* Be$_4$O$_3$Se in P$\bar{4}$3m: DFT (PBEsol) (remark: doubtful) average ε$_∞$ 4.240, static refractive index n(0) averaged over directions 2.059
* ILi$_2$LuO$_6$ in R$\bar{3}$, at 8 GPa: AK13 average ε$_∞$ 3.316, static refractive index n(0) averaged over directions 1.821, birefringence Δn (n$_e$ − n$_o$) 0.025
* CaMo$_2$O$_8$Zn in I$\bar{4}$: SG4 average ε$_∞$ 4.755, static refractive index n(0) averaged over directions 2.180, birefringence Δn (n$_e$ − n$_o$) -0.021
* AlGaInP$_3$ in P6$_3$mc: r2SCAN+D4 average ε$_∞$ 8.650, static refractive index n(0) averaged over directions 2.941
* CsHgRbTe in I$\bar{4}$m2: DFT (PBEsol) average ε$_∞$ 6.572, static refractive index n(0) averaged over directions 2.564, birefringence Δn (n$_e$ − n$_o$) -0.001
* KLaO$_6$Sn$_2$ in C2/m: r2SCAN+D3(BJ) average ε$_∞$ 3.182, static refractive index n(0) averaged over directions 1.784
* Cl$_4$Cs$_2$RbTl in I4/mmm: r2SCAN+D3(BJ)-ATM average ε$_∞$ 2.673, static refractive index n(0) averaged over directions 1.635, birefringence Δn (n$_e$ − n$_o$) -0.012
* Be4Si3CN8 in C2, -3.6% uniaxial strain along [001]: AM05 average ε$_∞$ 4.555, static refractive index n(0) averaged over directions 2.134